Simulation summary

When tetragonal Au4V (#139) ((001) biaxial strain, ε∥ = +3%, ε⊥ = 0) is calculated with r2SCAN-L, the electronic DOS in a window of about ±0.2 eV centered on the Fermi energy is 0.734 states/eV per atom, the E_strain is 25.70 meV atom⁻¹ and the ⟨σ∥⟩ (tension positive) is 7.648 GPa.
We ran r2SCAN meta-GGA on cubic Mg6NTl2 (#225) and found that its electronic DOS in a window of about ±0.2 eV centered on the Fermi energy is 0.410 states/eV per atom.
When MgScZr2C (P4/mmm) is calculated with MS-B86bl, the electronic DOS in a window of about ±0.2 eV centered on the Fermi energy is 0.549 states/eV per atom.
When orthorhombic Mo3NbTa2 (#38) is calculated with DFT (PBEsol), the electronic DOS in a window of about ±0.2 eV centered on the Fermi energy is 0.634 states/eV per atom, the shear modulus (VRH average) is 86.00 GPa, the aggregate Young's modulus Y (VRH) is 230.4 GPa, the Drude ħω_p (rms average over x, y and z) is 7.403 eV, the ρ × λ (directional average) is 7.183 10⁻¹⁶ Ω m² and the Poisson's ratio (Voigt–Reuss–Hill average) is 0.339.
When cubic GePtSi (#216) is calculated with DFT (PBEsol), the electronic DOS in a window of about ±0.2 eV centered on the Fermi energy is 0.421 states/eV per atom, the ⟨vF⟩ is 8.664 10⁵ m/s, the Drude ħω_p (rms average over x, y and z) is 7.344 eV and the ρ × λ (directional average) is 8.743 10⁻¹⁶ Ω m².
When GeSe2 (R-3m) is calculated with r2SCAN+rVV10 (remark: doubtful: it relaxed to a cell whose proportions differ from the given one's by over 8%), the electronic DOS in a window of about ±0.2 eV centered on the Fermi energy is 0.291 states/eV per atom and the ⟨vF⟩ is 3.102 10⁵ m/s.
When hexagonal barium disilicide (#191) ((11-20) biaxial strain, ε∥ = -3%, ε⊥ = 0) is calculated with r2SCAN meta-GGA, the electronic DOS in a window of about ±0.2 eV centered on the Fermi energy is 0.530 states/eV per atom, the ⟨vF⟩ is 5.783 10⁵ m/s and the ⟨σ∥⟩ (tension positive) is -4.701 GPa.
We ran LDA (VWN) on monoclinic ordered Zr0.5Ti0.5Te2 (#12) and found that its electronic DOS in a window of about ±0.2 eV centered on the Fermi energy is 0.427 states/eV per atom.
When tetragonal AgTaZn (#129) (lattice fixed to that of TaAuAg) is calculated with DFT-LDA, the electronic DOS in a window of about ±0.2 eV centered on the Fermi energy is 0.614 states/eV per atom.
When cubic AlCo4Ti3 (#229) is calculated with WC, the electronic DOS in a window of about ±0.2 eV centered on the Fermi energy is 0.796 states/eV per atom, the spin polarization P close to the Fermi level is 35.34 % and the maximum local spin moment is 0.713 μ_B.
When tetragonal Ga4Rh3Ru (#123) is calculated with r2SCAN meta-GGA, the electronic DOS in a window of about ±0.2 eV centered on the Fermi energy is 0.243 states/eV per atom.
When orthorhombic B2Mo2Pt (#71) is calculated with r2SCAN meta-GGA, the electronic DOS in a window of about ±0.2 eV centered on the Fermi energy is 0.409 states/eV per atom, the Drude ħω_p (rms average over x, y and z) is 4.132 eV and the ρ × λ (directional average) is 12.61 10⁻¹⁶ Ω m².